Simulation summary

r2SCAN+rVV10 with HSE06 band edges gives BiTaO₄(010) (Pnna) contacted by TiO(001) (C2/m) (remark: this method failed a lab check: a barrier's change between two metals on one substrate) a Schottky barrier Φn of 0.904 eV and a Schottky barrier Φp of 3.31 eV. r2SCAN+rVV10 with HSE06 band edges predicts that BeSiN₂(100) (Pna2₁) contacted by PtGe₂(010) (Pnnm) (remark: this method failed a lab check: a barrier's change between two metals on one substrate) has a Schottky barrier Φn of 3.82 eV and a Schottky barrier Φp of 2.68 eV. r2SCAN+rVV10 with HSE06 band edges predicts that In₄Sn₃O₁₂(001) (P1̄) contacted by NdHg(110) (Pm3̄m), fit 2 (remark: this method failed a lab check: a barrier's change between two metals on one substrate; 4f levels left out) has a Schottky barrier Φn of -0.824 eV and a Schottky barrier Φp of 3.60 eV. r2SCAN+rVV10 with HSE06 band edges gives P63/mmc Ru(0001) on C2/c Y2SiO5(11-1) (remark: this method failed a lab check: a barrier's change between two metals on one substrate) a Schottky barrier Φn of 2.70 eV and a Schottky barrier Φp of 3.86 eV. r2SCAN+rVV10 with HSE06 band edges gives Bi₄Ge₃O₁₂(110) (I4̄3d) contacted by Cu(100) (Fm3̄m) (remark: this method failed a lab check: a barrier's change between two metals on one substrate) a Schottky barrier Φn of 1.77 eV and a Schottky barrier Φp of 2.81 eV. r2SCAN+rVV10 with HSE06 band edges predicts that ZrCoBi(110) (F4̄3m) contacted by TiN(100) (Fm3̄m) (remark: this method failed a lab check: a barrier's change between two metals on one substrate) has a Schottky barrier Φn of 0.581 eV and a Schottky barrier Φp of 0.714 eV. r2SCAN+rVV10 with HSE06 band edges gives C(100) (Fd3̄m) contacted by Ca(100) (Fm3̄m) (remark: this method failed a lab check: a barrier's change between two metals on one substrate) a Schottky barrier Φn of 4.06 eV and a Schottky barrier Φp of 1.24 eV. r2SCAN+rVV10 with HSE06 band edges predicts that GdGaO₃(100) (Pnma) contacted by ZrB₁₂(110) (Fm3̄m) (remark: this method failed a lab check: a barrier's change between two metals on one substrate; 4f levels left out) has a Schottky barrier Φn of 1.56 eV and a Schottky barrier Φp of 4.27 eV. r2SCAN+rVV10 with HSE06 band edges gives Fm-3m Co(100) on Fm-3m Ba2MgWO6(100) (remark: this method failed a lab check: a barrier's change between two metals on one substrate) a Schottky barrier Φn of 1.02 eV and a Schottky barrier Φp of 3.27 eV. r2SCAN+rVV10 with HSE06 band edges gives P63/mmc Mg(0001) on P63mc GaN(11-20), fit 4 (remark: this method failed a lab check: a barrier's change between two metals on one substrate) a Schottky barrier Φn of 1.34 eV and a Schottky barrier Φp of 1.86 eV. In the lab, Mg on GaN shows a Schottky barrier for electrons of 0.77 eV (n-type, ion sputtered and annealed, XPS) and a Schottky barrier for holes of 1.92 eV (p-type, ion sputtered and annealed, XPS). r2SCAN+rVV10 with HSE06 band edges gives Cu₂ZnGeS₄(110) (I4̄2m) contacted by ErMg(110) (Pm3̄m), fit 2 (remark: this method failed a lab check: a barrier's change between two metals on one substrate; 4f levels left out) a Schottky barrier Φn of 0.512 eV and a Schottky barrier Φp of 1.15 eV. r2SCAN+rVV10 with HSE06 band edges predicts that CuCrO₂(11̄02) (R3̄m) contacted by Na(100) (Im3̄m) (remark: this method failed a lab check: a barrier's change between two metals on one substrate) has a Schottky barrier Φn of 1.43 eV and a Schottky barrier Φp of 1.83 eV.